Crystal & Symmetry & System & Method & Remark & ZPL position for hole capture by a center of charge -1 [eV] & Reorganisation energy λ for hole capture by a centre of charge -1 [eV] & Average phonon energy for hole capture in charge state -1 [meV] & Lower bound on the Huang–Rhys factor S for hole capture in charge state -1 & Classical NMP hole-capture barrier (initial charge state -1) [eV] & Luminescence band width at 300 K for capture of a hole by the defect with charge -1 [eV] \\
\hline
Si2CN4 & Aea2 & Fe on C's site & r2SCAN with HSE06 band edges & this method missed its lab check on levels & 3.24 & 0.78 & 102 & 7.6 & 1.95 & 0.68 \\